Simulation summary

Calculations on In$_{4}$PTe$_{3}$ in No. 221 with PET-OMAD-S (machine-learned potential) (remark: doubtful: the cell and its end members may not have kept one structure) yield an enthalpy of mixing ΔH$_{mix}$ from the Fm$\bar{3}$m end members InTe and InP of 70.24 meV per atom.